crystal, space group, functional, ΔE_f [eV per atom]
orthorhombic barium lanthanum uranium oxide (BaLa2UO7), Cmcm, PBE0, -3.48
monoclinic niobium manganese antimonide (Nb3MnSb2), P21/m, r2SCAN, -0.21